Relaxed structures from a DFT study of As on In's site at the P core of the 90° Shockley partial in InP (F-43m)

They can include metastable forms and reference structures, such as a clean host or a free molecule. Learned potentials proposed many of the starting structures, and made any amorphous part.

The defect in the dipole's cell (AsIn287P288, charge -2), relaxed in r2SCAN:
576
Lattice="20.4103 -20.5032 0.021 22.9027 20.5032 -0.0398 0 0 16.707" pbc="T T T"
P 21.216 -17.525 0.034
In 23.609 -16.666 0.028
P 16.276 -14.105 0.035
P 23.507 -14.107 0.014
In 18.692 -13.249 0.028
P 11.422 -10.679 0.042
P 18.678 -10.683 0.015
In 13.845 -9.808 0.017
In 21.092 -9.828 0.005
In 8.954 -6.372 0.031
In 16.338 -6.401 0.001
P 8.854 -3.815 0.03
P 37.57 -3.848 0.005
In 3.956 -2.981 0.025
In 32.981 -3.01 0.032
In 39.957 -2.979 -0.004
P 39.648 -0.433 -0.007
In 1.113 0.422 0.029
In 8.189 0.404 0.045
P 36.857 2.928 0.028
In 39.262 3.826 0.014
In 17.382 3.899 -0.013
P 17.448 6.441 -0.009
P 24.604 6.419 -0.013
P 31.886 6.363 0.047
In 34.32 7.23 0.029
In 19.835 7.292 -0.018
In 27.028 7.265 0
P 19.84 9.842 -0.012
P 27.056 9.828 -0.003
In 15.031 10.679 -0.013
In 22.236 10.701 -0.016
In 29.478 10.679 0.018
P 14.97 13.232 0.004
P 29.443 13.244 -0.002
P 22.177 13.255 -0.016
In 17.347 14.113 -0.015
In 24.58 14.109 -0.014
P 24.447 16.663 -0.02
P 3.541 -0.442 0.086
In 37.166 0.339 0.073
In 31.882 3.776 0.111
In 14.543 0.592 0.195
P 33.68 -0.688 0.523
In 12.056 0.596 1.465
P 12.757 -3.725 1.937
In 12.676 -6.304 2.042
P 29.966 -0.493 2.011
In 25.365 0.439 1.995
P 11.428 3.041 2.013
In 6.756 3.894 2.041
In 13.79 3.944 2.039
In 9.07 7.282 2.024
P 20.8 16.653 2.049
P 17.614 -17.517 2.132
In 20.018 -16.662 2.124
P 19.913 -14.101 2.112
P 27.087 -14.062 2.068
In 15.024 -13.284 2.127
In 22.315 -13.249 2.102
P 15.039 -10.696 2.11
P 22.285 -10.69 2.092
P 29.456 -10.682 2.064
In 31.866 -9.885 2.067
In 10.221 -9.773 2.133
In 17.464 -9.831 2.105
In 24.683 -9.827 2.085
P 31.856 -7.354 2.058
P 17.523 -7.261 2.103
P 24.715 -7.273 2.078
P 10.235 -7.182 2.117
In 19.951 -6.408 2.089
In 27.115 -6.426 2.069
In 34.217 -6.425 2.146
P 27.209 -3.874 2.06
P 5.22 -3.816 2.124
P 20.112 -3.848 2.089
In 22.541 -2.972 2.064
In 29.602 -3.027 2.061
In 15.285 -2.935 2.061
In 36.462 -2.877 2.13
P 15.903 -0.447 2.113
P 22.925 -0.428 2.056
In 18.275 0.418 2.098
In 40.845 0.427 2.074
P 4.394 2.975 2.089
P 18.513 2.974 2.07
P 25.709 2.989 2.059
In 35.572 3.65 2.147
In 28.169 3.83 2.078
In 20.903 3.856 2.072
P 35.514 6.282 2.105
P 21.009 6.413 2.07
P 28.244 6.4 2.088
P 13.844 6.478 2.066
In 30.688 7.228 2.144
In 16.244 7.285 2.066
In 23.41 7.283 2.075
P 16.236 9.832 2.067
P 23.439 9.842 2.074
P 30.71 9.816 2.108
In 18.626 10.693 2.066
In 25.849 10.703 2.082
P 18.563 13.243 2.06
P 25.81 13.263 2.078
In 20.952 14.105 2.066
In 28.227 14.126 2.088
In 23.192 17.512 2.059
P 22.855 20.06 2.068
P 34.125 -3.9 2.19
In 7.643 -2.917 2.155
P 36.024 -0.395 2.199
In 4.787 0.428 2.151
P 33.048 2.833 2.221
P 7.243 -0.377 2.263
In 32.386 0.309 2.422
P 12.316 -0.422 3.855
In 30.665 -6.581 4.147
P 30.652 -4.066 4.121
In 11.643 -2.888 4.094
P 26.423 -0.44 4.136
In 28.816 0.421 4.051
In 37.399 0.413 4.103
P 14.924 2.969 4.111
In 17.313 3.829 4.142
In 10.269 3.938 4.114
In 24.507 3.858 4.146
P 17.413 6.386 4.142
P 10.262 6.48 4.114
P 19.824 9.817 4.146
P 21.225 -17.521 4.212
In 23.623 -16.666 4.202
P 16.295 -14.09 4.21
P 23.51 -14.109 4.19
In 25.903 -13.253 4.174
In 18.707 -13.241 4.199
P 11.424 -10.692 4.213
P 18.685 -10.681 4.19
P 25.859 -10.701 4.17
In 28.256 -9.871 4.155
In 13.836 -9.778 4.188
In 21.096 -9.829 4.181
P 21.144 -7.271 4.175
P 28.253 -7.332 4.154
P 13.865 -7.19 4.163
In 16.317 -6.371 4.188
In 23.549 -6.402 4.166
In 9.031 -6.241 4.206
P 37.686 -3.869 4.164
P 16.441 -3.807 4.191
P 23.689 -3.848 4.162
P 9.065 -3.634 4.212
In 3.925 -2.99 4.199
In 18.913 -2.973 4.175
In 26.095 -2.985 4.153
P 3.545 -0.446 4.194
P 19.349 -0.438 4.23
P 39.821 -0.436 4.227
In 1.134 0.429 4.183
In 14.712 0.397 4.188
In 21.774 0.437 4.17
P 29.357 2.943 4.183
P 22.086 2.988 4.156
P 36.904 2.964 4.236
P 7.878 3.104 4.151
In 39.301 3.851 4.186
P 31.89 6.312 4.243
P 24.616 6.423 4.158
In 34.317 7.213 4.185
In 12.659 7.293 4.154
In 19.803 7.261 4.151
In 27.037 7.289 4.166
P 12.647 9.83 4.15
P 27.079 9.858 4.168
In 15.048 10.652 4.162
In 22.219 10.688 4.157
In 29.506 10.73 4.183
P 15.018 13.189 4.175
P 22.167 13.243 4.152
P 29.509 13.314 4.171
In 17.386 14.094 4.159
In 24.568 14.101 4.161
P 24.422 16.653 4.154
In 19.642 17.52 4.166
In 32.958 -3.108 4.343
In 31.88 3.708 4.31
In 8.361 0.585 4.392
P 32.288 -0.623 5.016
In 10.846 0.585 5.656
P 30.225 -0.634 5.913
P 29.459 -10.68 6.246
In 27.125 -6.44 6.246
P 27.222 -3.889 6.246
In 29.627 -3.119 6.204
P 36.23 -0.473 6.202
In 25.333 0.461 6.238
P 11.434 3.034 6.177
P 18.482 2.976 6.239
P 25.689 3.007 6.245
In 20.886 3.848 6.234
In 13.824 3.853 6.215
In 28.135 3.861 6.233
P 13.839 6.408 6.222
P 20.996 6.409 6.24
In 16.237 7.233 6.232
In 9.071 7.277 6.215
In 23.401 7.275 6.24
P 16.254 9.776 6.225
P 23.428 9.835 6.246
In 18.637 10.66 6.239
P 18.596 13.208 6.229
P 25.796 13.249 6.25
P 17.626 -17.509 6.324
In 20.031 -16.654 6.308
P 19.915 -14.095 6.292
P 27.087 -14.067 6.276
In 15.071 -13.232 6.295
In 22.32 -13.247 6.281
P 15.057 -10.659 6.275
P 22.287 -10.687 6.272
In 31.863 -9.869 6.264
In 10.22 -9.775 6.295
In 17.482 -9.818 6.277
In 24.685 -9.824 6.255
P 17.536 -7.257 6.264
P 24.72 -7.27 6.254
P 31.857 -7.331 6.258
P 10.232 -7.184 6.291
In 34.249 -6.498 6.289
In 19.961 -6.406 6.265
In 12.672 -6.306 6.273
P 20.118 -3.85 6.258
P 5.195 -3.844 6.278
P 12.742 -3.72 6.275
In 22.546 -2.977 6.261
In 36.529 -3.02 6.26
In 7.608 -2.924 6.277
In 15.249 -2.918 6.299
P 6.995 -0.435 6.326
P 22.93 -0.435 6.256
In 4.625 0.422 6.32
In 18.107 0.432 6.298
In 40.955 0.45 6.294
P 4.383 2.981 6.278
In 35.666 3.825 6.318
In 6.756 3.885 6.267
P 28.233 6.423 6.26
P 35.559 6.396 6.288
In 30.679 7.245 6.3
P 30.704 9.828 6.275
In 25.84 10.691 6.253
In 20.977 14.092 6.25
In 28.213 14.107 6.25
P 20.841 16.642 6.258
In 23.227 17.517 6.261
P 22.956 20.073 6.283
P 34.198 -3.96 6.394
P 15.65 -0.38 6.413
P 33.243 2.901 6.423
In 33.894 0.401 6.757
P 10.575 -0.441 8.032
In 29.13 0.44 8.131
P 26.632 -0.421 8.237
In 25.901 -13.198 8.349
P 25.881 -10.649 8.345
In 28.285 -9.817 8.33
P 28.317 -7.265 8.334
P 13.896 -7.233 8.339
In 23.567 -6.392 8.348
In 30.721 -6.434 8.339
P 30.811 -3.874 8.335
P 16.484 -3.845 8.346
P 23.738 -3.832 8.349
In 18.928 -2.987 8.344
In 26.161 -2.956 8.344
In 11.269 -2.909 8.267
P 19.346 -0.451 8.335
In 37.355 0.367 8.287
In 21.744 0.45 8.317
P 7.933 2.978 8.333
P 22.065 2.998 8.33
P 29.396 2.983 8.293
P 15.004 3.1 8.327
In 10.293 3.889 8.276
In 17.379 3.898 8.334
In 24.485 3.874 8.325
P 10.255 6.436 8.296
P 17.444 6.439 8.33
P 24.595 6.43 8.337
In 12.658 7.241 8.309
In 19.831 7.29 8.333
In 27.019 7.273 8.347
P 12.652 9.78 8.313
P 19.838 9.84 8.337
P 27.05 9.835 8.347
In 15.062 10.574 8.317
In 22.236 10.696 8.341
P 15.051 13.105 8.309
P 22.183 13.249 8.345
P 29.438 13.248 8.347
In 17.411 14.029 8.322
In 24.586 14.105 8.347
P 24.459 16.658 8.35
In 19.632 17.493 8.349
P 21.234 -17.518 8.4
In 23.624 -16.655 8.387
P 16.283 -14.095 8.391
P 23.52 -14.094 8.37
In 18.701 -13.242 8.382
P 11.417 -10.669 8.393
P 18.683 -10.676 8.371
In 13.843 -9.805 8.368
In 21.099 -9.821 8.362
P 21.154 -7.259 8.357
In 8.95 -6.37 8.381
In 16.336 -6.399 8.355
P 37.686 -3.934 8.351
P 8.85 -3.814 8.381
In 3.967 -2.984 8.387
P 39.766 -0.453 8.361
In 1.17 0.434 8.437
In 8.186 0.402 8.399
P 36.885 2.919 8.407
In 31.893 3.751 8.449
In 39.292 3.841 8.375
P 31.888 6.344 8.391
In 34.309 7.245 8.37
In 29.473 10.684 8.36
P 3.58 -0.442 8.466
In 14.54 0.589 8.547
In 33.23 -3.128 8.605
P 33.913 -0.649 9.255
In 12.054 0.59 9.819
P 35.956 -0.668 10.185
P 12.753 -3.722 10.289
P 29.999 -0.46 10.316
In 25.363 0.455 10.31
P 27.083 -14.062 10.424
P 22.3 -10.678 10.447
P 29.444 -10.691 10.416
In 31.853 -9.926 10.419
In 24.7 -9.812 10.44
P 31.854 -7.396 10.4
P 24.748 -7.255 10.433
In 34.28 -6.715 10.448
In 19.949 -6.405 10.442
In 27.153 -6.407 10.422
In 12.674 -6.301 10.394
P 27.314 -3.852 10.439
P 20.103 -3.844 10.441
In 22.529 -2.965 10.414
In 29.722 -2.998 10.434
In 15.28 -2.932 10.413
P 22.923 -0.421 10.391
P 11.427 3.034 10.367
P 18.507 2.983 10.425
P 25.703 3 10.397
In 28.165 3.829 10.405
In 6.758 3.895 10.397
In 13.789 3.935 10.393
In 20.898 3.862 10.426
P 35.506 6.311 10.448
P 21.002 6.42 10.427
P 28.241 6.4 10.425
P 13.845 6.466 10.418
In 9.065 7.273 10.379
In 16.253 7.251 10.424
In 23.406 7.284 10.432
P 16.252 9.79 10.427
P 23.434 9.843 10.434
P 30.705 9.827 10.449
In 18.635 10.67 10.431
In 25.847 10.7 10.44
P 18.581 13.22 10.438
P 25.811 13.26 10.44
In 20.967 14.091 10.435
In 28.229 14.123 10.445
P 20.828 16.643 10.444
In 23.215 17.512 10.435
P 22.851 20.06 10.449
P 17.633 -17.51 10.494
In 20.038 -16.649 10.486
P 19.919 -14.092 10.468
In 15.026 -13.276 10.478
In 22.324 -13.238 10.457
P 15.038 -10.69 10.463
In 10.217 -9.764 10.484
In 17.465 -9.829 10.459
P 17.522 -7.259 10.457
P 10.232 -7.176 10.469
P 5.225 -3.82 10.487
In 36.485 -3.185 10.463
In 7.648 -2.921 10.513
P 15.901 -0.445 10.467
In 4.808 0.431 10.529
In 18.271 0.426 10.454
In 40.847 0.44 10.473
P 4.399 2.976 10.45
In 35.534 3.702 10.471
In 30.679 7.243 10.473
P 7.258 -0.38 10.626
P 33.028 2.848 10.592
P 34.187 -4.227 10.674
In 32.319 0.36 11.023
P 12.319 -0.422 12.211
In 28.765 0.45 12.356
P 23.52 -14.095 12.545
In 25.915 -13.229 12.529
P 18.68 -10.69 12.542
P 25.888 -10.67 12.523
In 13.836 -9.772 12.542
In 21.093 -9.834 12.532
In 28.289 -9.82 12.509
P 21.146 -7.274 12.524
P 28.334 -7.263 12.504
P 13.864 -7.185 12.515
In 30.766 -6.506 12.498
In 16.315 -6.368 12.541
In 23.552 -6.401 12.512
P 30.95 -3.931 12.504
P 16.435 -3.804 12.544
P 23.69 -3.846 12.5
In 18.903 -2.967 12.525
In 26.095 -2.981 12.485
In 11.645 -2.888 12.45
P 26.388 -0.432 12.452
P 39.548 -0.439 12.478
In 14.715 0.397 12.545
In 21.781 0.44 12.516
In 37.044 0.392 12.473
P 14.926 2.969 12.468
P 22.087 2.991 12.506
P 29.344 2.963 12.517
P 36.843 2.956 12.539
P 7.879 3.1 12.506
In 17.314 3.83 12.507
In 39.275 3.824 12.526
In 10.27 3.93 12.468
In 24.51 3.857 12.498
P 17.411 6.388 12.519
P 24.618 6.421 12.51
P 10.259 6.471 12.466
In 34.311 7.232 12.54
In 12.658 7.274 12.508
In 19.803 7.261 12.517
In 27.041 7.28 12.517
P 12.647 9.808 12.502
P 19.821 9.817 12.523
P 27.082 9.85 12.521
In 15.067 10.572 12.537
In 22.219 10.684 12.523
In 29.506 10.728 12.536
P 22.167 13.24 12.527
P 29.512 13.311 12.526
In 17.386 14.06 12.534
In 24.569 14.097 12.525
P 24.429 16.651 12.528
In 19.607 17.527 12.518
P 21.237 -17.515 12.572
In 23.634 -16.653 12.56
P 16.274 -14.111 12.561
In 18.692 -13.254 12.553
P 11.422 -10.679 12.563
In 9.033 -6.242 12.563
P 37.666 -3.893 12.586
P 9.069 -3.636 12.57
In 3.931 -2.992 12.563
As 33.127 -3.006 12.567
P 3.538 -0.448 12.557
P 19.353 -0.434 12.58
In 1.127 0.432 12.558
In 31.846 3.788 12.65
P 31.872 6.369 12.583
P 15.043 13.097 12.552
In 8.37 0.584 12.754
P 32.02 -0.679 13.442
In 10.853 0.586 14.016
P 30.012 -0.543 14.337
P 34.039 -3.977 14.546
In 29.628 -3.065 14.538
P 11.438 3.035 14.533
P 19.902 -14.107 14.644
P 27.083 -14.068 14.629
In 22.309 -13.254 14.632
P 15.055 -10.66 14.626
P 22.283 -10.693 14.622
P 29.448 -10.687 14.599
In 31.853 -9.895 14.611
In 17.48 -9.82 14.629
In 24.682 -9.828 14.605
P 31.831 -7.361 14.621
P 17.534 -7.259 14.614
P 24.721 -7.275 14.598
P 10.235 -7.185 14.648
In 34.208 -6.526 14.598
In 19.958 -6.408 14.612
In 27.126 -6.445 14.588
In 12.675 -6.304 14.629
P 20.111 -3.852 14.601
P 27.234 -3.898 14.553
P 5.202 -3.848 14.637
P 12.745 -3.719 14.631
In 22.535 -2.978 14.596
In 36.386 -2.974 14.61
In 7.612 -2.926 14.634
P 22.932 -0.438 14.602
P 35.997 -0.442 14.6
In 40.768 0.422 14.59
In 25.338 0.461 14.589
P 4.386 2.981 14.632
P 18.487 2.975 14.599
P 25.691 3.004 14.597
In 20.893 3.843 14.593
In 6.757 3.885 14.62
In 13.828 3.856 14.573
In 28.138 3.854 14.596
P 13.84 6.41 14.582
P 21.002 6.404 14.6
P 28.236 6.418 14.614
P 35.555 6.4 14.63
In 16.236 7.242 14.613
In 9.066 7.272 14.564
In 23.408 7.268 14.599
P 16.247 9.787 14.636
P 23.434 9.828 14.605
P 30.705 9.838 14.632
In 18.628 10.676 14.612
In 25.847 10.682 14.609
P 18.571 13.226 14.627
P 25.802 13.242 14.607
In 20.954 14.109 14.609
In 28.217 14.101 14.608
P 20.805 16.663 14.613
In 23.195 17.528 14.61
P 22.825 20.077 14.592
P 17.595 -17.519 14.659
In 20.008 -16.669 14.653
In 15.067 -13.233 14.651
In 10.223 -9.775 14.655
In 15.251 -2.916 14.656
P 6.997 -0.437 14.681
In 4.629 0.422 14.673
In 18.116 0.43 14.655
P 33.184 3.002 14.736
In 35.628 3.826 14.667
In 30.673 7.261 14.665
P 15.656 -0.378 14.769
In 33.56 0.482 15.048
P 10.578 -0.441 16.389
In 11.273 -2.909 16.624
P 26.586 -0.43 16.616
In 29.06 0.461 16.566
In 10.296 3.897 16.63
P 10.259 6.444 16.647
In 25.888 -13.215 16.703
P 25.859 -10.67 16.698
In 28.263 -9.848 16.688
P 21.146 -7.266 16.704
P 28.265 -7.306 16.688
P 13.898 -7.235 16.693
In 30.661 -6.489 16.7
In 23.557 -6.4 16.692
P 30.656 -3.957 16.667
P 16.489 -3.847 16.7
P 23.715 -3.84 16.679
In 18.936 -2.992 16.698
In 26.134 -2.967 16.654
P 19.358 -0.457 16.69
In 21.76 0.441 16.675
P 7.938 2.981 16.685
P 22.074 2.989 16.685
P 29.386 2.999 16.675
P 15.007 3.103 16.684
In 24.497 3.862 16.688
In 12.661 7.256 16.666
P 12.65 9.797 16.669
